According to r²SCAN, an In atom (bonded to 5 O; 3.45 Å from the defect) at interstitial H (charge -1; as H on metal; nearest metals Ga at 1.5 Å, Ga at 2.5 Å, Zn at 2.8 Å, Ga at 3.3 Å and Ga at 3.4 Å) in low-density amorphous structure of InGaZnO4 at 5.53 grams per cubic centimetre (remark: such values missed their lab check, which had only other elements; a learned potential made the glass; usually not the lowest form at this charge; includes a lasting rearrangement of the glass) has a quadrupole coupling constant C_Q of ¹¹⁵In of 225 MHz and an asymmetry parameter of the nuclear quadrupole interaction of 0.84.

According to r²SCAN+rVV10, Ga0.75Sc0.25N (wurtzite), La content 16.7% of cation sites (fully relaxed, single Ga28Sc12La8N48 SQS) has a CN_eff(Ga) of 3.9, an average length of bonds to Ga of 1.975 angstrom, a CN_eff(La) of 4.1, an average length of bonds to La of 2.353 angstrom, a CN_eff(Sc) of 4.0 and an average length of bonds to Sc of 2.106 angstrom.

At the RPBE on rescaled PBEsol geometries level, the open step along [11-2] on the N-ended (111) surface of TiN (Fm-3m) (unreconstructed, one layer high, from the vicinal (153) surface with terraces 4.5 Å wide, lowest-energy edge termination in PBEsol at midway chemical potentials, whose least coordinated atom is N with 3 neighbours, with 1 fewer N atom per period than the crystal and its terraces would have) (remark: the same calculation in r2SCAN+rVV10 missed its lab check; the unreconstructed terrace may be unstable against steps) shows an E_step per period (μ halfway between the pure-element limits) of -992 meV, a step energy per unit length at chemical potentials midway between the pure-element limits of -189.2 meV/Å, a titanium-rich step-edge formation energy per repeat (μ_Ti at its pure-element value) of -2526 meV and a nitrogen-rich step-edge formation energy per repeat (μ_N at its pure-element value) of 542 meV.

According to transition-state theory on r²SCAN+rVV10, the reaction Si-N + NH3 → Si-NH2 + H-N of one molecule with one Si-N bond in amorphous SiOCN network in which 11% of the atoms are hydrogen (simulation cell Si40O40N18C10H14) (at one 1.75 Å bond picked for a low transition state and for a low product, with the attacked Si bonded to 2 O and 2 N, and the leaving N to 3 Si at angles of 125° and 126° to the bond) (remark: not checked against measurements; the glass is a bond-switching model; may be several orders of magnitude too high; no tunnelling or back reaction) has a log10 rate coefficient (s⁻¹, molecule already at the bond, 25 °C) of -6.8 and a log10 of the reaction rate per bond in s⁻¹ at 25 °C, in equilibrium with the gas at 1 bar of -6.8.

According to PBEsol on HSE06 geometries, the vacancy-P pair (V(Si)–P(Si)) in zinc-blende Si0.5Ge0.5 (an ordered alloy, charge 0, spin 1/2, about C1 symmetry, nucleus: Si with 4 Ge at 2.39 to 2.42 Å, 5.91 Å from the atom with the most spin) (remark: the ground state is unsure; the isotropic part lacks core polarization) has a ²⁹Si isotropic hyperfine coupling constant of -13.1 MHz and an axial spin-dipolar term b of the ²⁹Si A-tensor (A∥ = a_iso + 2b) of -3.97 MHz.

According to PBEsol ΔSCF on r²SCAN geometries, an Al atom (bonded to 4 O at 1.76 to 1.87 Å; bonded to the added O; 3.2 Å into the amorphous Al2O3 from the electrode's outer plane) at interstitial O (2.1 Å into the amorphous Al2O3 from the electrode's outer plane) in a stack of amorphous Al2O3 between TiN(001) electrodes with 5.2 more O per nm² (remark: atoms' shifts narrowly missed their lab check; one small model of the interface; the stack has a lower, rebuilt form; includes a wider rearrangement of the stack; atoms move off their sites; the oxide's binding energies are probably too high) has an Al 2p CEBE (zero at EF, scale calibrated to one measured line) of 74.61 eV.

At the DD-PBE0 level, one added water molecule (whole or as two hydroxyls) in amorphous In-Zn oxide (In:Zn = 1:3) (at a site beside a void where it rests at charge 0 as two hydroxyls, with O bonded to Zn at 2.01 Å, Zn at 2.04 Å, Zn at 2.06 Å, and O bonded to Zn at 2.04 Å, Zn at 2.08 Å, Zn at 2.09 Å) (remark: a learned potential made the glass; not checked against measurements, and a related check on crystals missed; one site in one model) shows an energy of two hydroxyls relative to the intact molecule of -1.25 eV.

At the GGA-PBEsol level, the CsCl-type RuAl(110) / 3.2 N atoms per nm² / CsCl-type RuAl(110) junction (listed from the bottom up, close-packed rows parallel) (remark: the same calculation in r2SCAN missed its lab check; an idealized interface; a lower structure may exist) shows a work of separation for the easiest cleavage plane of 4.36 J m⁻².

According to r²SCAN+rVV10, one Ru atom on a substrate-free GaSe single layer with an isolated Se vacancy in the uppermost Se plane (relaxed adsorption geometry, approach from above, periodic sheet of 63 atoms) has a HOMO energy referenced to vacuum at the atom-bearing face of -5.72 eV and an ε_LUMO relative to E_vac on the atom's side of -4.48 eV.

At the HSE level, C on Hf's site in HfO2 (Pca21) (remark: a charge may not be stable; the carriers may be the host's own; the host's gap may be too narrow) shows a trap level Et − Ev (4+/3+) of 0.66 eV, a trap depth Ec − Et (4+/3+) of 5.41 eV, a trap level Et − Ev (3+/2+) of 0.66 eV and a trap depth Ec − Et (3+/2+) of 5.41 eV.

At the LAK on r²SCAN geometries level, In2O3 (space group Ia-3) with 6.25% of the In atoms replaced by W (1.9×10²¹ cm⁻³) (periodic supercell, dopant charge state q = 0, site next to 6 O, undoped r2SCAN cell parameters, site point group 2, SOC not included) (remark: not checked against measurements; another form is close in energy, and other methods may prefer it) shows a mean energy of the lowest majority-spin W d level in the conduction band (above the valence band edge) of 2.83 eV, a bottom of the lowest majority-spin W d level in the conduction band (above the valence band edge) of 2.65 eV, a top of the lowest majority-spin W d level in the conduction band (above the valence band edge) of 3.07 eV, an occupancy of the lowest majority-spin W d level in the conduction band of 100 % and a share on W of the lowest majority-spin W d level in the conduction band of 70 %.

According to transition-state theory with Eckart tunneling on ωB97M-V//ωB97X-D3(BJ), the gas-phase reaction Ni(acac)2 + AlH3 → NiH(acac) + AlH2(acac) (acac: acetylacetonate) (remark: not checked against measurements; in ωB97M-V at 300 °C it's limited by collisions, so only an upper bound; a ground state's spin is unsure; overstated, as the saddle lies below the reactants) has a log10(k∞/cm³ molecule⁻¹ s⁻¹) at 100 °C of -9.4, a log10(k∞/cm³ molecule⁻¹ s⁻¹) at 200 °C of -9.3, a log10(k∞/cm³ molecule⁻¹ s⁻¹) at 300 °C of -9.3 and a log10(k∞/cm³ molecule⁻¹ s⁻¹) at 400 °C of -9.2.